DFT results

According to r2SCAN+rVV10, Si(nPr)(OMe)3 adsorbed on α-cristobalite SiO2(101) with 4.9 single silanols per nm² (adsorbed as the whole molecule, 0.61 per square nanometre) (remark: this method missed its lab check) has an adsorption energy (negative if bound) of -1.14 eV.

According to HSE06 band edges on the r2SCAN+rVV10 line-up, a shorted capacitor of tetragonal (P4mm) BaTiO3 (001) between Au(001) electrodes (17 cation planes thick, ending in BaO, fcc Au strained to fit the film, abrupt single-domain model) (remark: this method missed its lab check) has an electron barrier (interface that the polarization points away from) of 1.79 eV, an electron barrier (interface that the polarization points toward) of 1.30 eV, a hole barrier (interface that the polarization points away from) of 1.53 eV and a hole barrier (interface that the polarization points toward) of 2.02 eV.

According to PBEsol on r2SCAN+rVV10 geometries, rutile TiO2 codoped with 1 Er_Ti and 1 F_O per 8 f.u. (most stable ordering identified (Cm), optimized at zero stress, undistorted rutile axes labeled so that a ≤ b) (remark: not checked against measurements) has a mean Born effective charge of Ti along a of 5.75 e, a mean Born effective charge of Ti along b of 5.75 e, a mean Born effective charge of Ti along c of 6.74 e, a mean Born effective charge of Er along a of 4.26 e, a mean Born effective charge of Er along b of 4.26 e and a mean Born effective charge of Er along c of 5.04 e.

According to optB88-vdW//rev-vdW-DF2, Rh(acac)3* on Rh(111) with 5.1 O* per nm² (1.57 nm² cell, acac: acetylacetonate) (remark: the same calculation in rev-vdW-DF2 missed its lab check on clean surfaces) has an adsorption energy (negative if bound) of -1.75 eV and a change in adsorption energy from the clean surface (positive if weaker) of 0.77 eV.

At the HSE06-D3(BJ)//r2SCAN+rVV10 level, the reaction Hf* + PMe3(g) → Hf(PMe3)* at a top Hf atom (originally bonded to 6 F) on HfF4 (100) surface (periodic surface cell, 1.52 nm² in area) (remark: not checked against measurements) shows a reaction energy of the ligand's uptake of -1.81 eV.

At the rev-vdW-DF2 level, the surface step TiF4* + AlI2* → AlFI2* + TiF3* on the aluminum-terminated (110) face of Al3Ti shows a Ti-F distance in the transition state (breaking bond) of 2.75 Å, a F-Al distance in the transition state (forming bond) of 2.12 Å, a magnitude of the transition state's imaginary frequency (rigid slab) of 150 cm-1, a net Bader charge on the adsorbate in the transition state of -2.59 e and a zero-point correction to the forward barrier of -0.03 eV.

According to PBE0-D3(BJ)//ωB97X-D3(BJ), the gas-phase electron-impact dissociative ionization e + ReI3 → ReI2⁺ + I + 2e (remark: not checked against measurements) has a thermochemical threshold energy at 0 K of 10.55 eV.

According to transition-state theory on rev-vdW-DF2//r2SCAN+rVV10, the reaction SiMe2(nBu)(NMe2) → C8H20NSi* + H* (by C-H scission; SiMe2(nBu)(NMe2) = butyl(dimethylamino)dimethylsilane) on W(110) (clean surface) (supercell area 1.13 nm², p_gas = 10 Pa) (remark: this method missed its lab check on sticking probabilities; crowded by its periodic images) has a Arrhenius activation energy of the reaction from the adsorbed state (250 °C) of 0.20 eV, a log10 of the rate constant of the reaction from the adsorbed state in s⁻¹ (250 °C) of 10.3, a log10 of the reverse rate constant in s⁻¹ (250 °C) of 0.2 and a log10 of the reaction probability per collision (250 °C) of 0.0.